Simulation summary

| compound | symmetry | case | theory | remark | result |
|---|---|---|---|---|---|
| CaNbO3 | Pnma | (120) facet | r2SCAN | - | WF 2.5 eV |
| Tm2Hf2O7 | P1 | - | HSE06 | - | static ε_r 20 |
| ZrCo2Si2 | I4/mmm | (001) facet | r2SCAN | on the Zr side of (001), next to Zr | E_a(H2* dissociation, r2SCAN) 0.25 eV; r²SCAN transition state energy for dissociative chemisorption of H2 -0.04 eV; energy of dissociatively adsorbed H2 with adjacent fragments, using the r²SCAN functional -0.79 eV |
| Y2CoIn | Cmcm | - | r2SCAN | - | mean atomic volume 24 Å3/atom |
| Fe9Ni16Hg4Bi | P4/mmm | - | r2SCAN | with most of the surface rearranged | mean specific surface energy of the Wulff polyhedron 1.07 J/m2; fractional area of the dominant set of symmetry-equivalent faces on the Wulff polyhedron 61 %; equilibrium morphology flatness 1; Wulff shape elongation 1.37; E_f of a 5 nm nanoparticle 0.293 eV/atom |
| BaAc2Al2TiO9 | Cmmm | - | r2SCAN | - | ρ_calc 7.75 g/cc; energy above the lowest-energy combination of other phases 14 meV atom⁻¹; energy of cohesion 6.62 eV/atom |
| CaGe2O5 | Pbca | - | HSE06 | - | computed VBM–CBM gap 5.1 eV |
| KMnW2O8 | P-1 | - | r2SCAN | - | G 37 GPa; Young's modulus E 97 GPa |
| KAgTeS3 | P21/c | - | r2SCAN+rVV10 | - | mean atomic volume 26 Å3/atom |
| CdIn15O24 | P2/c | - | r2SCAN | - | ΔE_f -1.8 eV/atom |
| HgZn4BeTe6 | P-421m | - | r2SCAN+rVV10 | - | mean atomic volume 28 Å3/atom |
| RbAg2NbS4 | I222 | (101) facet | r2SCAN | perhaps lowered by a distortion | surface energy per unit area 0.2 J/m2 |